r2SCAN+D4 predicts that Ga4P3SCl (Pmn2_1, #31) has a volume of 22 Å³ per atom. HSE06 gives KSn3SbTe5 (R-3m) a calculated least direct gap of 0.38 eV.